Calculated properties

amorphous InGaZnO4 (cooled at 270 K/ps), O atom (bonded to 1 In, 2 Ga and 1 Zn; 2.96 Å from the defect) at an O vacancy (charge +2; the missing O was bonded to 1 In, 1 Ga and 1 Zn; nearest metals In at 2.6 Å, Zn at 2.7 Å, Zn at 2.8 Å, Ga at 2.9 Å and In at 3.1 Å) by r²SCAN (remark: such values missed their lab check; a learned potential made the glass; includes a lasting rearrangement of the glass) → nuclear quadrupole coupling constant C_Q of ¹⁷O -2.59 MHz, EFG asymmetry parameter η 0.61